First-principles data

Compound & Case & Functional & Remark & Migration volume (positive if pressure raises the barrier) [Å³] & Slope of the migration barrier with tensile biaxial strain in the (001) plane [meV/%] & Slope of the migration barrier with tensile strain under uniaxial stress along [100] (minimum over orientations) [meV/%] & Slope of the migration barrier with tensile strain under uniaxial stress along [100] (maximum over orientations) [meV/%] \\
\hline
alpha-quartz germanium dioxide & interstitial In diffusion, path: the lowest for long-range travel along one line, charge +3 & r2SCAN & a rival form or path lies close; an unconfirmed saddle; not checked against measurements & -1.2 & -2 & -56 & 30 \\